| formula | method | remark | reaction barrier referenced to the separately adsorbed reactants [eV] |
|---|---|---|---|
| HF* + O* → OH* + F* on Rh(111) | rev-vdW-DF2 | this method missed its lab check; a lower minimum lies just before the saddle; the top lies below the separated reactants or products | 0.05 |
| CH3C(O)NCH2* + O* → CH3C(O)NCH* + OH* on Ir(111) | r²SCAN+rVV10//rev-vdW-DF2 | the same calculation in rev-vdW-DF2 missed its lab check | 1.53 |
| CH3C(CH2)OH* + O* → CH3C(CH)OH* + OH* on Ru(0001) | optB88-vdW//rev-vdW-DF2 | the same calculation in rev-vdW-DF2 missed its lab check | 1.42 |
| CH2CO* + O* → CHCO* + OH* on Ni(111) | r²SCAN+rVV10//rev-vdW-DF2 | the same calculation in rev-vdW-DF2 missed its lab check | 0.98 |
| the reaction N2H4* + Br* → NH2NH* + HBr* on Mo(110) | rev-vdW-DF2 | this method missed its lab check; only an estimate, as no saddle converged | 1.87 |
| the reaction H2O* + O* → 2 OH* on Si-terminated C49-TiSi2(021) (axes a < c < b) | r²SCAN+rVV10//rev-vdW-DF2 | the same calculation in rev-vdW-DF2 missed its lab check; the top lies below the separated reactants or products | -0.03 |
| CH2NC* + O* → CHNC* + OH* on Co(0001) | optB88-vdW//rev-vdW-DF2 | the same calculation in rev-vdW-DF2 missed its lab check | 1.39 |
| Si2H6* + I* → SiH3SiH2* + HI* on the Si-terminated TiSi(210) surface (b < c < a) | RPBE//rev-vdW-DF2 | an adsorbate has partly split; the barrier may be far too high, as the path may not begin at the reactant's lowest pose; only an estimate, as no saddle converged | 2.04 |
| surface reaction WF6(ads) + SiI3(ads) → WF5(ads) + SiFI3(ads) on Si-terminated tetragonal WSi2(112) | r²SCAN+rVV10//rev-vdW-DF2 | the same calculation in rev-vdW-DF2 missed its lab check; DFT didn't follow the whole path; further bonds break past the saddle | 1.24 |
| AlH(CH3)2Cl* + Rh(CO)2* → Rh(CH3)(CO)2* + AlH(CH3)Cl* on RhAl(110) (Al/Rh termination) | optB88-vdW//rev-vdW-DF2 | the same calculation in rev-vdW-DF2 missed its lab check; a bond is so stretched that an adsorbate may be little more than its pieces; the barrier may be far too high, as the path may not begin at the reactant's lowest pose | 1.12 |
| the reaction TaH2* + H* → TaH* + H2* on Si-terminated TaSi2(10-12) | optB88-vdW//rev-vdW-DF2 | the same calculation in rev-vdW-DF2 missed its lab check; the surface itself rearranges | 1.23 |
| CH3C(CH)NC(CH3)NC(CH2)CH2* + O* → CH3C(C)NC(CH3)NC(CH2)CH2* + OH* on Cu(111) | r²SCAN+rVV10//rev-vdW-DF2 | the same calculation in rev-vdW-DF2 missed its lab check | 1.33 |